DFT results

- HfFePtAl [F-43m], neutral Hf-on-Al antisite, 32-atom cell: v2-sregTM DOS within ~0.4 eV of E_F 0.402 states/eV per atom, spin polarization near E_F 55.09 %, net spin magnetization integrated over the cell 8.987 Bohr magnetons, largest atomic spin magnetic moment 1.337 Bohr magnetons
- Ti4RuFe3 intermetallic [P4/mmm], (1 1 0)-oriented surface, 10.4 Å thick film: r²SCAN DOS within ~0.2 eV of E_F 0.660 states/eV per atom
- Hf2TiNbN4 (hafnium titanium niobium nitride) [I-4m2]: r²SCAN formation energy per atom -1.7 eV/atom
- Ti3NiAl6 intermetallic [Amm2]: r²SCAN volume 15 Å³ per atom
- CaKBrI2(0 1 0) [P21/m], 9.1 Å thick film: r2SCAN+SOC (remark: doubtful: it includes the strain energy of another functional's geometry) surface energy per unit area 0.2 J/m2
- Ca3Al2As4 (calcium aluminum arsenide) [C2/c], Sn incorporated on the Al sublattice, on 1 of 8 sublattice sites: HSE theoretical maximum gap around the Fermi energy 1.175 eV, theoretical highest occupied to lowest unoccupied eigenvalue gap 0.000 eV
- SnHgAg2S2Se2 [C2], Au incorporated on the Ag sublattice, 12.5% Au doping: HSE theoretical maximum gap around the Fermi energy 0.916 eV, theoretical highest occupied to lowest unoccupied eigenvalue gap 0.916 eV
- iron oxybromide [P2/c], neutral Br vacancy, periodic cell with 24 atoms: optB88-vdW theoretical maximum gap around the Fermi energy 0.336 eV, theoretical highest occupied to lowest unoccupied eigenvalue gap 0.000 eV